First-principles data

When an S atom (bonded to 3 Mo at 2.39 Å; 2.8 Å from the defect's centre; 1.5 Å into the monolayer MoS2 from the interface) at an O dangling bond (backed by one Si) (charge -1; 0.7 Å into the amorphous SiO2 from the interface) in a stack of amorphous SiO2 on monolayer MoS2 is calculated with PBEsol ΔSCF on HSE06+D3(BJ) geometries (remark: atoms' shifts narrowly missed their lab check; one small model of the interface), the S 2p binding energy shift with respect to the same atom without the defect is -0.61 eV, the initial-state component of the S 2p CLS vs. the same atom in the defect-free cell is -0.57 eV and the final-state relaxation contribution to the S 2p BE shift vs. the same atom with no defect is -0.04 eV.
We ran r2SCAN ΔSCF on Ti on W's site in 2H-WS2 in P63/mmc (2H polytype, at the measured lattice, charge -2, atom: S with 1 Ti at 2.40 Å and 2 W at 2.40 Å, 2.4 Å from the defect) (remark: such values missed their lab check, which had only other elements) and found that its S 2p core-level shift relative to the perfect crystal is -1.48 eV, its initial-state contribution to the S 2p core-level shift relative to the perfect crystal is -1.46 eV and its final-state contribution to the S 2p core-level shift relative to the perfect crystal is -0.02 eV.
We ran HSE06 ΔSCF on r2SCAN geometries on a carbon–hydrogen defect pair (C$_{\mathrm{S}}$–H$_{\mathrm{i}}$) in 2H-MoS$_{2}$ (2H polytype, at the measured lattice, charge -1, atom: S with 3 Mo at 2.40 Å and 1 C at 2.75 Å, 2.8 Å from the defect) (remark: such values missed their lab check, which had only other elements) and found that its S 2p core-level shift relative to the perfect crystal is -0.54 eV.
When a sulfur–nitrogen defect pair (S$_{\mathrm{Si}}$–N$_{\mathrm{i}}$) in c-Si (charge +1, atom: S with 3 Si at 2.30 to 2.33 Å, part of the defect) is calculated with r2SCAN ΔSCF (remark: such values missed their lab check, which had only other elements; one k-point can split like atoms by about 0.3 eV; less sure, as charge may have moved towards the hole), the S 2p binding energy minus that of sulfur substituting for silicon in charge state 0 is 0.53 eV and the core-hole screening contribution to the S 2p binding-energy shift with respect to substitutional S_Si with charge 0 is 0.38 eV.
When a sulfur–sodium defect pair (S$_{\mathrm{O}}$–Na$_{\mathrm{i}}$) in alpha-quartz SiO$_{2}$ (charge -1, atom: S with 1 Si at 1.99 Å and 1 Na at 2.54 Å, part of the defect) is calculated with HSE06 ΔSCF on r2SCAN geometries (remark: such values missed their lab check, which had only other elements), the S 2p binding energy minus that of sulfur substituting for oxygen in charge state 0 is -2.88 eV.
We ran PBEsol ΔSCF on r2SCAN geometries on sulfur on the oxygen site in monoclinic ZrHfO$_{4}$ in Pc (polar orthorhombic phase, Hf and Zr in alternate (001) planes, charge +2, on the O site with 2 Hf at 2.04 to 2.13 Å and 1 Zr at 2.17 Å, atom: S with 1 O at 1.70 Å, 2 Hf at 2.40 to 2.45 Å and 2 Zr at 2.55 to 3.07 Å, part of the defect) (remark: such values missed their lab check, which had only other elements) and found that its S 2p binding energy minus that of sulfur substituting for oxygen in charge state 0 is 2.94 eV.
We ran r2SCAN ΔSCF on a sulfur–hydrogen defect pair (S$_{\mathrm{O}}$–H$_{\mathrm{i}}$) in β-Ga$_{2}$O$_{3}$ (charge +1, on the O site with 3 Ga at 1.84 to 1.94 Å, atom: S with 3 Ga at 2.19 to 2.30 Å and 1 O at 2.83 Å, part of the defect) (remark: such values missed their lab check, which had only other elements) and found that its S 2p binding energy minus that of sulfur substituting for oxygen in charge state 0 is 0.43 eV, its initial-state component of the S 2p XPS chemical shift, referenced to sulfur substituting for oxygen in the 0 charge state is 0.42 eV and its core-hole screening contribution to the S 2p binding-energy shift with respect to substitutional S_O with charge 0 is 0.01 eV.
We ran HSE06 ΔSCF on r2SCAN geometries on S on O's site next to interstitial H in wurtzite ZnO in P63mc (charge +1, atom: S with 4 Zn at 2.22 to 2.31 Å, part of the defect) (remark: such values missed their lab check, which had only other elements) and found that its S 2p binding energy minus that of sulfur substituting for oxygen in charge state 0 is 0.73 eV.
When a sulfur–hydrogen defect pair (S$_{\mathrm{Ge}}$–H$_{\mathrm{i}}$) in Ge-I (at the measured lattice, charge +1, atom: S with 3 Ge at 2.39 Å, part of the defect) is calculated with HSE06 ΔSCF on r2SCAN geometries (remark: such values missed their lab check, which had only other elements; one k-point can split like atoms by about 0.3 eV), the S 2p binding energy minus that of sulfur substituting for germanium in charge state 0 is 0.23 eV.
When an S atom (bonded to 3 W at 2.39 to 2.41 Å and 1 Hf at 2.94 Å; 1.5 Å into the monolayer WS2 from the interface) in a stack of a-HfO$_{2}$ on monolayer WS$_{2}$ is calculated with r2SCAN ΔSCF on HSE06+D3(BJ) geometries (remark: atoms' shifts narrowly missed their lab check; one small model of the interface), the core-level S 2p binding-energy shift (relative to the mean line inside the monolayer WS2) is 0.34 eV.
When a sulfur–hydrogen defect pair (S$_{\mathrm{C}}$–H$_{\mathrm{i}}$) in diamond (C) (charge +1, atom: S with 1 H at 1.28 Å and 4 C at 1.71 to 1.80 Å, part of the defect) is calculated with PBEsol ΔSCF on r2SCAN geometries (remark: such values missed their lab check, which had only other elements), the S 2p binding energy minus that of sulfur substituting for carbon in charge state +2 is -2.49 eV.
We ran PBEsol ΔSCF on r2SCAN geometries on a sulfur–nitrogen defect pair (S$_{\mathrm{N}}$–N$_{\mathrm{i}}$) in wurtzite GaN in P6$_{3}$mc (charge 0, atom: S with 1 N at 1.64 Å and 2 Ga at 2.15 to 2.16 Å, part of the defect) (remark: such values missed their lab check, which had only other elements) and found that its S 2p binding energy minus that of sulfur substituting for nitrogen in charge state +1 is -0.58 eV.